Computed values

Task: estimate the r²SCAN molecular dynamics result for the recoil ejection of AlCl from the surface of initially clean α-Al2O3(0001) after substitution of O by 2 Cl (5.1 nm⁻²) (kick along the outward normal to the group fragment of 1 Al and 1 Cl as a whole with ligands that it shared with its neighbours, which has 2 Al-O, 2 Al-Cl and 1 Cl-Al bonds to the surface and whose Al lies 4.32 Å below the highest atom, 1.37 nm² cell at 0 K) (remark: not checked against measurements).
Answer: estimated residual outward kinetic energy of AlCl3 after escape, for a recoil energy of 12.89 eV 1.96 eV and estimated residual outward kinetic energy of AlCl3 after escape, for a recoil energy of 15.15 eV 3.25 eV